DFT results

Formula, Space group, System, Functional, Result
dilithium oxide, "P42/mnm, #136", "(001) face, 9.2 Å thick film", r2SCAN, surface energy per unit area 1.29 J m-2
F2 O6 P2 Te1, "P-3, #147", -, LDA, hole effective mass (harmonic mean over directions) 2.692 m_0
RuRhZnSn, F-43m, "(110) surface, 8.7 Å film", r2SCAN, work function 4.67 eV
Sc6AgTe2, P-62m, "(10-10) surface, 13.5 Å film", r2SCAN+rVV10, theoretical bandgap 0.00 eV